Calculated properties

Calculations on P on Si's site in β-Si3N4 [P63/m] (charge -1, Cs symmetry) with HSE06 at r2SCAN's lattice (remark: further local modes may be missing) yield an average P–N bond length over 3 bonds to the defect P of 1.751 Å.